Computed values

PBEsol on HSE06 geometries run on ZrHfO₄ (Pc, #7), vacancy–W complex (VO–WHf), polar orthorhombic phase, Hf and Zr in alternate (001) planes, charge -1, spin 1/2, on the O site with 1 Hf and 2 Zr at a mean 2.11 Å, about C1 symmetry, nucleus: Zr with 6 O at 2.15 to 2.40 Å and 1 W at 2.81 Å, 2.81 Å from the atom with the most spin (remark: hardly checked against measurements for such a metal; this charge is never the stable one; the ground state is unsure; the isotropic part lacks core polarization) finished: axial ⁹¹Zr hyperfine coupling b (A∥ = a + 2b) = 1.67 MHz
DD-PBE0 on HSE06 geometries run on monoclinic ZrO2 (P21/c), C on O's site next to Hf on Zr's site, charge -1, spin 1/2, on the O site with 4 Zr at a mean 2.21 Å, about C1 symmetry, nucleus: Zr with 6 O at 2.06 to 2.33 Å and 1 C at 2.19 Å, 2.19 Å from the atom with the most spin (remark: this charge is never the stable one; the isotropic part lacks core polarization) finished: axial ⁹¹Zr hyperfine coupling b (A∥ = a + 2b) = -7.18 MHz
DD-PBE0 on HSE06 geometries run on 2H-AlN, Zr–Si complex (ZrAl–SiAl), charge +1, spin 1/2, about C1 symmetry, nucleus: Zr with 5 N at 2.03 to 2.73 Å, part of the defect and with the most spin (remark: hardly checked against measurements for such a metal; the orbital term is left out, and may be large; the isotropic part lacks core polarization) finished: axial ⁹¹Zr hyperfine coupling b (A∥ = a + 2b) = 17.9 MHz
r2SCAN on HSE06 geometries run on baddeleyite-type HfO₂, Zr–C complex (ZrHf–CO), charge +1, spin 1/2, on the O site with 3 Hf at a mean 2.08 Å, about C1 symmetry, nucleus: Zr with 6 O at 2.08 to 2.22 Å and 1 C at 2.14 Å, part of the defect, 2.14 Å from the atom with the most spin (remark: the isotropic part lacks core polarization; in a test radical the isotropic part was over 25% off the all-electron value) finished: axial ⁹¹Zr hyperfine coupling b (A∥ = a + 2b) = -2.17 MHz
PBEsol on HSE06 geometries run on zircon (ZrSiO₄), P–Al complex (PSi–AlSi), charge +1, spin 1/2, about Cs symmetry, nucleus: Zr with 8 O at 2.07 to 2.30 Å, 2.23 Å from the atom with the most spin (remark: the isotropic part lacks core polarization) finished: axial ⁹¹Zr hyperfine coupling b (A∥ = a + 2b) = 0.34 MHz